{"formula": "thermal ALD of Rh on Rh(211) from Rh(acac)(CO)2, then H2O", "case": "doses: 10 Pa for 2 s then 100 Pa for 10 s, with 5 s purges, acac: acetylacetonate", "xc": "a mean-field microkinetic model on RPBE//rev-vdW-DF2 (worse than guessing on published processes)", "remark": "this model missed its lab check; every site acts as a step edge in the model; the precursor already loosens a ligand as it lands; the model has no sink for the precursor's carbon, so any that stays limits growth; saturation is unsure, as dense layers rebuild the surface; no growth of Rh, with solid C favoured; that may be false, as this functional puts deposition too far uphill", "net Rh GPC at 100 °C [atoms/nm²]": 0.13}